Simulation summary

[r2SCAN+rVV10] single Y atom on free-standing monolayer 1H-MoTe2 with a single Mo vacancy, at its adsorption site: net Bader charge of Y = 1.59 e, atomic moment of yttrium by Hirshfeld analysis = 0.01 Bohr magnetons, net spin moment = 1 Bohr magnetons, shortest yttrium–tellurium distance = 2.78 angstrom
[ωB97M-V//ωB97X-D3(BJ)] gaseous CoCp(SMe2), name: (cyclopentadienyl)(dimethyl sulfide)cobalt: contribution of cobalt 3d atomic orbitals to the molecular orbital that loses an electron on vertical ionization = 91 %, contribution of carbon 2p atomic orbitals to the molecular orbital that loses an electron on vertical ionization = 6 %, hole-orbital RMS radius (vertical ionisation) = 1.0 angstrom
[r2SCAN-D4//ωB97X-D3(BJ)] gaseous TeH(NHtBu), name: (tert-butylamido)hydridotellurium (remark: not checked against measurements): vertical ionization energy = 8.15 eV, EA (adiabatic, anion made up of loosely associated fragments) = 0.68 eV, anion vertical detachment energy (anion consists of loosely bound fragments) = 2.38 eV
[PBEsol on HSE06 geometries] wurtzite aluminum nitride, defect pair of silicon substituting for aluminum and magnesium substituting for aluminum, charge +1, spin 1/2, about C1 symmetry, nucleus: N with 3 Al at 1.90 to 1.91 Å and 1 Mg at 2.24 Å, with the most spin: ¹⁴N Fermi contact hyperfine constant = 8.57 MHz, ¹⁴N anisotropic hyperfine constant b (A∥ = a + 2b) = 18.3 MHz, ¹⁴N nuclear quadrupole coupling constant = 2.85 MHz, N↑ − N↓ in the atom's Voronoi cell = 0.393 electrons
[TASK] Hf-on-Si substitution near the interface between an orthorhombic Hf0.5Zr0.5O2(100) overlayer and amorphous SiO2, at a depth of 1.2 Å in amorphous SiO2 from interface 2, 4-fold coordinated by O (remark: one site in one model; shallow levels aren't counted; its rebonding leaves an atom further out short of a bond): stable charge state with the Fermi level at the VBM of orthorhombic Hf0.5Zr0.5O2 = 2 e, favoured charge state with the Fermi level at the conduction band edge of orthorhombic Hf0.5Zr0.5O2 = 0.00 e
[LDA on r2SCAN+rVV10 geometries] free-standing (0001) film of 4 cation layers cut from hexagonal (P-3m1) La2O3, hkl for a 3.9 × 3.9 × 6.1 Å cell, 2×2 in-plane cell, +3 HCl per face per 53 Å² (remark: not checked against measurements; the film left that phase as it relaxed, and what it became depends on the search; the phase may yet survive in DFT; sensitive to the arrangement of H): size of the vacuum-level shift from one face to the other = 0.09 eV
[r2SCAN] amorphous In-Ga-Zn oxide (In:Ga:Zn = 1:3:2), Zn atom (bonded to 4 O; 3.26 Å from the defect) at an O vacancy (charge +2; the missing O was bonded to 1 In and 2 Ga; nearest metals Ga at 2.4 Å, In at 2.5 Å, Ga at 2.5 Å, Zn at 2.9 Å and Zn at 3.3 Å) (remark: not checked against measurements; a learned potential made the glass; without the cell's charged background, about 0.2 eV higher per unit of positive charge; with the core hole its sign may differ): initial-state ΔBE(Zn 1s) vs. the Zn mean in the defect-free film = -0.31 eV, Zn 1s BE shift (initial state only, same atom, defective minus pristine) = -0.17 eV
[PBEsol on HSE06 geometries] zinc-blende GaAs (F-43m), Ga on As's site next to Ga on As's site, charge -1, spin 1/2, about C1 symmetry, nucleus: Ga with 4 As at 2.44 to 2.46 Å, 6.13 Å from the atom with the most spin (remark: sensitive to the k-mesh): N↑ − N↓ in the atom's Voronoi cell = 0.029 electrons
[r2SCAN+rVV10] hexagonal wurtzite Al0.86Sc0.14N(0001) slab between the N-terminated (111) surfaces of two TaN electrodes shorted together, thickness = 8 cation planes, lower-concentration cation in ordered zigzag chains, misfit strain applied to the rock-salt TaN electrodes, abrupt interfaces and a single domain assumed (remark: this method missed its lab check; an electrode reconstructed; includes any change in the interface's bonding): electron barrier with polarization pointing away from the electrode minus that with it pointing toward the electrode = 0.05 eV, effective charge-screening length l_eff = 0.002 angstrom
[LAK on r2SCAN geometries] amorphous indium zinc oxide with an atomic In:Zn ratio of 1:2, Zn atom (bonded to 3 O; to 4 O without the defect; 1.64 Å from the defect) at an O vacancy (charge 0; the missing O was bonded to 2 In and 1 Zn; nearest metals In at 1.6 Å, Zn at 1.6 Å, In at 2.1 Å, Zn at 2.9 Å and Zn at 3.2 Å) (remark: such values missed their lab check; a learned potential made the glass): ⁶⁷Zn quadrupolar coupling constant C_Q = -10.9 MHz
[DD-PBE0 on HSE06 geometries] HfSiO4 (I41/amd), N on O's site next to N on O's site, charge -1, spin 1/2, about C1 symmetry, nucleus: N with 1 Si at 1.70 Å and 2 Hf at 2.14 to 2.24 Å, part of the defect and with the most spin (remark: this charge is never the stable one): ¹⁴N Fermi contact hyperfine constant = 22.3 MHz, ¹⁴N anisotropic hyperfine constant b (A∥ = a + 2b) = 35.3 MHz, ¹⁴N nuclear quadrupole coupling constant = 5.44 MHz, N↑ − N↓ in the atom's Voronoi cell = 0.772 electrons
[r2SCAN on HSE06 geometries] quartz (silicon dioxide) (P3221), defect pair of a native oxygen interstitial and sulfur substituting for oxygen, charge -1, spin 1/2, about C1 symmetry, nucleus: O with 2 Si at 1.60 to 1.64 Å, 3.03 Å from the atom with the most spin (remark: this charge is never the stable one; in a test radical the isotropic part was over 25% off the all-electron value): isotropic hyperfine interaction with the oxygen-17 nucleus = -2.51 MHz, anisotropic ¹⁷O hyperfine coupling constant b (A∥ = a + 2b) = -1.65 MHz
[r2SCAN] amorphous In-Ga-Zn oxide (In:Ga:Zn = 4:1:1), Ga atom (bonded to 4 O; 3.16 Å from the defect) at an O vacancy holding two H (charge 0; as two H on metals; the missing O was bonded to 4 In; nearest metals In at 2.1 Å, In at 2.2 Å, In at 2.3 Å, In at 2.4 Å and Ga at 3.2 Å) (remark: not checked against measurements; a learned potential made the glass; with the core hole its sign may differ): initial-state ΔBE(Ga 1s) vs. the Ga mean in the defect-free film = -0.14 eV, Ga 1s BE shift (initial state only, same atom, defective minus pristine) = -0.02 eV
[r2SCAN] missing O atom with 2 H atoms added, near the boundary of amorphous SiO2 on amorphous InGaZnO4, 6.3 Å from interface 2 on the amorphous InGaZnO4 side (remark: one site in one model; an unsure charge correction; a lower structure may be missing; includes a wider rearrangement of the stack; its depth differs with its charge; not checked against measurements): EB (positive = exothermic binding) from 2 atomic H, same charge +2 on both sides of the reaction = 5.29 eV
[harmonic transition-state theory on RPBE//rev-vdW-DF2] the reaction Ru(acac)2(CO)2* + O* → Ru(acac)(CO)2* + CH3C(O)2CHC(CH3)O* on Ru(0001) precovered with 5.0 O per nm², 1.59 nm² cell, acac: acetylacetonate (remark: a lower path, on which other bonds change too, may exist; only an estimate, as no saddle converged; may be too fast, as any rise to the separated fragments isn't counted): lg(kf/s⁻¹) at 200 °C, site-normalised, unit coverages = 1.7, lg(kf/s⁻¹) at 300 °C, site-normalised, unit coverages = 3.8, lg(kf/s⁻¹) at 400 °C, site-normalised, unit coverages = 5.3
[ωB97M-V/SMD//B3LYP-D4] H3O⁺-assisted In–P bond oxidation by H2O2 in aqueous solution for the In(OH)2(H2O)-PH2 cluster model of InP, extra explicit H2O: 3, etchant: 1 M and preassociated, oxidation: multistep (remark: this method missed its lab check; probably too high, as this functional overestimates saddles with a long O-O bond; the metal has fewer neighbors than in many solids, so may react far more easily than its film; the metal may hold too few waters; ωB97M-V's barriers on metals are below measured ones): gas-phase ΔEel part of the activation Gibbs energy at 25 °C = 101.5 kJ/mol, contribution of implicit solvation to the free energy of activation at 25 °C = 23.1 kJ/mol, ΔZPE term of the free-energy barrier ΔG‡ at 25 °C = -11.9 kJ/mol, thermal enthalpy component of the free energy barrier at 25 °C = 2.7 kJ/mol, entropy term (-TΔS) of the free energy barrier at 25 °C = -5.7 kJ/mol
[r2SCAN on r2SCAN+rVV10 geometries] chlorinated rutile TiO2(110), with 2.6 terminal Cl and 2.6 bridging Cl per nm², surface Ti atom (bonded to 5 O, and to S of the adsorbate; 2.6 Å below the adsorbate-free surface's top heavy atom) beside intact adsorbed EtSH, at a coverage of 0.87/nm² (remark: less sure, as electrons probably drifted into a level that the hole pulls down): final-state partial charge on Ti from Bader analysis, including the charge of the core hole = 2.04 e
[RPBE on rescaled r2SCAN geometries] rhodium silicide (P213), unsupported nanowire of diameter 1.69 nm with its axis along [100], made, longitudinal transport at 300 K, one 82-atom Rh41Si41 unit per period (remark: not checked against measurements; partly reconstructed from the ideal cut): ballistic-limit conductance (chemical potential shift Δμ = -0.2 eV) = 4.01 G₀, ballistic-limit conductance (chemical potential shift Δμ = -0.1 eV) = 3.11 G₀, ballistic-limit conductance (chemical potential shift Δμ = +0.1 eV) = 2.90 G₀, ballistic-limit conductance (chemical potential shift Δμ = +0.2 eV) = 3.25 G₀
[r2SCAN] BP (F-43m) with Ge on 1.56% of the B sites (6.7×10²⁰ cm⁻³), periodic array of neutral dopants, at the undoped r2SCAN lattice, no spin-orbit coupling (remark: the same calculation in HSE06 missed its lab check): Fermi energy measured from the top of the valence band = 1.536 eV, electron conductivity effective mass = 0.376 mₑ, unscreened free-carrier plasma energy = 1.57 eV
[RPBE//rev-vdW-DF2] reaction Ni(tmeda)Cl2* → NiCl2* + tmeda* on Ni/Si-terminated NiSi(111) precovered with 5.2 CH3 per nm², 1.54 nm² cell, tmeda: tetramethylethylenediamine (remark: DFT didn't follow the whole path; may be bound too weakly, as this method favours another spin): saddle-point energy with respect to the gaseous reactant = 2.17 eV
[r2SCAN] rhombohedral LAO, defect pair of hydrogen in an interstitial position and fluorine substituting for oxygen, charge 0, C1 symmetry, local vibrational mode: the 2nd highest of 3: H→D isotope shift of the defect's harmonic vibrational frequency = -389.6 cm⁻¹, ν(H)/ν(D) (harmonic, H → D at the defect) = 1.389
[ωB97M-V/C-PCM//B3LYP-D4] aqueous cleavage of the Si-N bond of Si(OPO(OH)2)(OH)2-NHSiH3 (a cluster model of nitride in phosphoric acid) by HF with H3PO4, with 3 extra water molecules treated explicitly, 1 mol L⁻¹ preassembled etchant, via an associative pathway (remark: this method missed its lab check): relative Gibbs energy of the pre-reactive complex (25 °C, separated reactants as zero) = 10.0 kJ/mol, ΔG_TS1 relative to the sum of the isolated reactants (Si–O bond making, T = 25 °C) = 21.9 kJ/mol, Gibbs free energy at 25 °C of adduct intermediate Int1 referenced to the infinitely separated reactants = -7.0 kJ/mol, free energy of the second transition state (Si–F bond formation and hydrogen transfer) with respect to the isolated reactants at 25 °C = 21.0 kJ/mol, G_rel of intermediate 2 (adduct, 25 °C, reference: reactants at infinite separation) = -45.6 kJ/mol, ΔG‡ for Si-O bond cleavage via TS3 measured from the separated reactants at 25 °C = 15.8 kJ/mol
[r2SCAN with half a core hole] amorphous indium gallium oxide with an atomic In:Ga ratio of 3:1, O atom (neighbours Ga at 1.95 Å (which has 6 O), In at 2.00 Å (4 O), In at 2.08 Å (5 O)), pristine structure from quench run 5, 1 eV line broadening, absolute energy scale set by the measured peak of ZnO (remark: such values missed their lab check; a learned potential made the glass): X-ray absorption peak energy Ep (O K edge, 5th of 5 peaks) = 544.2 eV
[rev-vdW-DF2//r2SCAN+rVV10] GaN(0001) with 3 Cl per 4 outermost Ga atoms, reaction Ga* + Cl* + HNMe2(g) → Ga(NMe2)* + HCl(g) at a top Ga atom (originally bonded to 3 N and 2 Cl), 1.05 nm² surface cell (remark: not checked against measurements; the polar slab has an unscreened field): ΔE_uptake of the ligand = 1.23 eV
[ωB97M-V/C-PCM//B3LYP-D4 with no outer waters and a literature proton hydration energy] aqueous [As(C3H2O4)(OH)4]⁻ ⇌ [AsO2(C3H2O4)(OH)]²⁻ + H2O + H⁺, ligand, in any protonation state: malonate (remark: the same calculation in ωB97M-V/SMD missed its lab check): pK_a at 25 °C = 8.0
[rev-vdW-DF2] bare Co(0001), ordered monolayer of the carboxylic acid C12H25NO2 (R-COOH → RCOO* + ½ H2, R = 11-aminoundecyl), 4.76 molecules per nm², 1 per cell (remark: not checked against measurements): monolayer formation energy per molecule from the uncoated substrate and the vapor (negative values favorable) = -2.02 eV, reaction energy per unit area relative to the uncoated surface and gas-phase molecules (negative = favorable) = -9.6 eV/nm², work function of the bare surface = 5.23 eV
[r2SCAN+rVV10] polar orthorhombic (Pca21) Hf0.5Zr0.5O2 with Ba on 3.12% of the cation sites and compensating vacancies on 1.56% of the O sites, coherent with the (001) plane of the polar phase at -1% biaxial strain, in its own most stable orientation, one SQS supercell (Zr16Hf15BaO63): volume per cation = 33.37 Å³, average in-plane normal stress, (σ1 + σ2)/2, tension positive = -4.5 GPa
[r2SCAN (VASP)] elemental silver (Fm-3m), substitutional As solute on the Ag site at a coherent (111) twin boundary (remark: not checked against measurements): segregation energy at the site closest to the fault plane (negative = bound) = -0.023 eV
[HISS] cubic Y2O3 (Ia-3), Si on Y's site, on the Y site with 6 O neighbours at a mean 2.28 Å, net spin 0 μB at charge -1 and 1 μB at charge -2, in a metastable form at charge -2 (remark: it has rearranged away from the named sites; such values missed their lab check): optical ionization energy (vertical) for electron detrapping from charge -2 = 1.46 eV
[rev-vdW-DF2] clean rutile SnO2(110), ordered monolayer of the sulfonic acid C10H5F17O3S (R-SO3H → RSO3* + H*, R = 1H,1H,2H,2H-perfluorodecyl, H* on a surface anion), 3.11 molecules per square nanometre, with 2 in the computational cell (remark: this kind of calculation missed its lab check; sensitive to the slab's thickness; such changes were mostly too negative): work function shift ΔΦ on coating (vacuum-level step, excluding band bending) = 0.08 eV
[RPBE//rev-vdW-DF2] Rh(CH2CHCHCH2)Cp adsorbed on Rh(111) precovered with 7.6 CO per nm², surface cell area 1.57 nm² (remark: the same calculation in rev-vdW-DF2 missed its lab check on clean surfaces): formation energy (against Rh(CH2CHCHCH2)Cp(g)) = 1.17 eV, coverage-induced change in adsorption energy from the clean surface (positive if weaker) = 1.74 eV
[dielectric-dependent range-separated hybrid r2SCAN] (P_S–V_S) pair, both in one S plane, in free-standing trigonal-prismatic (2H) monolayer MoS2 (remark: a charge is only barely stable; such values missed their lab check): (+1/0) CTL above the VBM = 0.12 eV, (+1/0) CTL below the CBM = 2.63 eV, Fermi-level position of the +1/0 charge-state transition, with the vacuum level as zero = -6.54 eV